compound	system	functional	remark	result
silicon (001) (clean, 2x1 reconstruction)	band of the Si-H stretch of SiH bonded to three Si (one mode per cell) at the reacting site after the step BH3(g) → BH2* + H* (at the two atoms of one dimer (bare Si and bare Si)), 2.4 nm² surface cell	r2SCAN+rVV10	the product may have lower forms	harmonic frequency 2131 1/cm; band position with Morse anharmonic correction 2051 1/cm; ω_harm (D in place of H) 1532 1/cm
low quartz (SiO₂)	complex of B incorporated on the Si sublattice and an O-site vacancy (B_Si–V_O), charge +1, C1 symmetry, local vibrational mode: the 3rd highest of 4, in a phonon gap	RPBE at r2SCAN's lattice	its lab check passed, but had no case like this	harmonic vibrational frequency 898 1/cm